First-principles data

## Cu2WO4 in P-1, #2, calcium substitutional on copper (site 1 of 5), 1 of 8 replaced
GGA-PBEsol results
energy of substitution: -4.11 eV

## Cd6ZnS2Se5 in R3m, #160, indium substitutional on cadmium (site 1 of 6), 1 of 24 replaced
r²SCAN results
energy of substitution: 0.86 eV

## Pd2AuGa2 in P4/mbm, #127, zinc substitutional on gold, 1 of 6 replaced
GGA-PBEsol results
energy of substitution: 0.10 eV

## zinc blende GaSb, tellurium substitutional on gallium, 1 of 16 replaced
PET-MAD-S 1.6 (machine-learned potential) results
energy of substitution: 2.48 eV

## FeNi4 in R-3m, #166, cobalt substitutional on nickel (next to 3 Fe and 9 Ni), 1 of 28 replaced
GGA-PBEsol results
energy of substitution: 0.05 eV

## Ag2HgI4 in I-42m, #121, zinc substitutional on mercury, 1 of 8 replaced
GGA-PBEsol results
energy of substitution: -0.75 eV

## YbCu2 in P6_3/mmc, #194, palladium substitutional on copper (site 1 of 2), 1 of 24 replaced
HSE results
remark: doubtful: it includes the strain energy of another functional's geometry
energy of substitution: -1.43 eV

## CrB-type ZrAl, tantalum substitutional on zirconium, 1 of 12 replaced
PET-OMat-S (machine-learned potential) results
energy of substitution: 0.65 eV

## CrRh2Sn in P4/mmm, #123, platinum substitutional on rhodium, 1 of 16 replaced
DFT-LDA results
remark: doubtful: it includes the strain energy of another functional's geometry
energy of substitution: -0.05 eV

## ordered In0.5Al0.5N in Pmm2, #25, cadmium substitutional on indium (site 1 of 2), 1 of 12 replaced
r²SCAN results
energy of substitution: 2.24 eV

## Sc5MoN6 in C2/m, #12, fluorine substitutional on nitrogen (site 2 of 2), 1 of 18 replaced
r²SCAN results
energy of substitution: -1.79 eV

## ScHf2Al9 in P4/mmm, Ga substituting for Al (site 4 of 4), 1 in 36
GGA-PBEsol results
energy of substitution: -0.08 eV

## In2Al2P3As in Fmm2, #42, tellurium substitutional on arsenic, 1 of 4 replaced
r²SCAN results
energy of substitution: 1.34 eV

## InTe in Fm-3m, #225, aluminum substitutional on indium, 1 of 16 replaced
PET-OMat-S (machine-learned potential) results
energy of substitution: 0.27 eV

## SrLa5Au6 in C2/m, #12, gallium substitutional on gold (next to 6 Au, 6 La and 2 Sr), 1 of 18 replaced
r²SCAN results
remark: doubtful
energy of substitution: 0.45 eV

## beta-PbO in Pbcm, Pd substituting for Pb, 1 in 16
rVV10 results
energy of substitution: 2.54 eV